Simulation summary

* LuRh3B2 (space group P6/mmm): r2SCAN (remark: not checked against measurements) product ρλ of resistivity and mean free path (constant mean free path, along a) 31.3 ×10⁻¹⁶ Ω m², product ρλ of resistivity and mean free path (constant mean free path, along c) 5.73 ×10⁻¹⁶ Ω m², product ρλ of resistivity and mean free path (constant mean free path, averaged over directions) 12.6 ×10⁻¹⁶ Ω m²
* Ru2SrAs2 (space group #139), r2SCAN structure: PBEsol product ρλ of resistivity and mean free path (constant mean free path, along a) 23.3 ×10⁻¹⁶ Ω m², product ρλ of resistivity and mean free path (constant mean free path, along c) 22.6 ×10⁻¹⁶ Ω m², product ρλ of resistivity and mean free path (constant mean free path, from the conductivity's mean over directions) 23.0 ×10⁻¹⁶ Ω m²